We ran r²SCAN on TmPb2SbO6 (R-3) and found that its mean Bader effective charge Q_B of Pb is 1.39 e, its mean Bader effective charge Q_B of Tm is 2.22 e, its mean Bader effective charge Q_B of Sb is 3.07 e and its mean Bader effective charge Q_B of O is -1.35 e.
We ran r2SCAN+U on NpCe2O6 (P-3m1) and found that its per-atom electron population of the occupied Np(5f) states is 3.7, its centre of gravity of the occupied Np 5f states with respect to the top of the valence band is -1.00 eV, its per-atom electron population of the occupied O(2p) states is 4.7 and its centre of gravity of the occupied O 2p states with respect to the top of the valence band is -3.07 eV.
We ran r²SCAN on RhY6P2S3 (C2/m) and found that its shear elastic modulus is 52.8 GPa, its E is 132 GPa, its Poisson's ratio is 0.25, its crystal density is 4.94 g/cm³, its B is 88.3 GPa and its elastic anisotropy (universal index) is 0.47.
When RhO2F4 (P-1) is calculated with r2SCAN+rVV10, the electron effective mass m* is 4.80 m₀.
We ran r2SCAN+rVV10 on V2PaLi3Te6 (C2/m) and found that its VB1–VB2 splitting in the spin channel of the VBM is 0.01 eV.
When SnAu7Sr2 (P-4m2) is calculated with r²SCAN, the calculated VBM–CBM gap is 0.00 eV.
When chromium selenide bromide (P3m1) is calculated with r2SCAN+rVV10, the Curie transition temperature is 262 K, the magnetic transition temperature from mean-field theory (MFT) is 481 K, the Curie–Weiss temperature is 481 K, the bandwidth of spin-wave excitations is 118 meV, the spin wave stiffness parameter D_sw is 92 meV Å² and the exchange stiffness parameter is 1.6 pJ/m.
When C8H12N2O3 (P-1) is calculated with r2SCAN+rVV10, the effective mass of electrons at an angle of 8° to the crystallographic a axis is 3.4 m₀ and the m_e* at 8° from the (010) plane normal is 19 m₀.
We ran r²SCAN on Zr2Pd4Al3 (C2/m) and found that its interband contribution to ε_2 at 0.5 eV is 76, its interband contribution to ε_2 at 0.75 eV is 43, its interband contribution to ε_2 at 1 eV is 29, its interband contribution to ε_2 at 1.25 eV is 21, its interband contribution to ε_2 at 1.5 eV is 18 and its interband contribution to ε_2 at 2 eV is 15.
We ran r²SCAN on θ-tantalum nitride and found that its electric field gradient V_zz at Ta is 4.26 ×10²¹ V/m², its η of the EFG at Ta is 0.00, its magnitude of the Ta quadrupole coupling constant is 326 MHz, its Ta NQR frequency ν_NQR (highest line) is 69.9 MHz, its electric field gradient V_zz at N is 0.10 ×10²¹ V/m² and its η of the EFG at N is 0.00.
When Ga4SrBaO8 (P-31m) is calculated with r²SCAN, the formation energy is -2.45 eV atom⁻¹.
We ran r2SCAN+rVV10 on beta-Cu2HgI4 (I-42m) and found that its per-atom electron population of the occupied Cu(3d) states is 9.9, its centre of gravity of the occupied Cu 3d states with respect to the top of the valence band is -1.42 eV, its per-atom electron population of the occupied Hg(5d) states is 10, its centre of gravity of the occupied Hg 5d states with respect to the top of the valence band is -7.26 eV, its per-atom electron population of the occupied I(5p) states is 5.4 and its centre of gravity of the occupied I 5p states with respect to the top of the valence band is -3.17 eV.
When Ru11RhBa20O48 (Pm) is calculated with r²SCAN, the per-atom electron population of the occupied O(2p) states is 5.0 and the barycentre of the filled part of the O 2p band referenced to the Fermi energy is -3.58 eV.
When LaIr4Sn6 (I-42m) is calculated with r²SCAN, the mean Bader atomic volume of lanthanum is 21.9 Å^3, the mean Bader atomic volume of iridium is 23.0 Å^3 and the mean Bader atomic volume of tin is 21.2 Å^3.
We ran HSE on C30H34 (P-1) and found that its calculated smallest direct band-gap energy E_g,dir is 1.45 eV and its calculated E_g (with SOC) is 1.45 eV.
We ran r²SCAN on InNbF6 (Fm-3m) and found that its linear pressure coefficient of E_g is -598 meV/GPa, its calculated volume deformation potential of the band gap a_V is 8.38 eV, its calculated dE_g^dir/d ln V is 8.38 eV and its B is 14.0 GPa.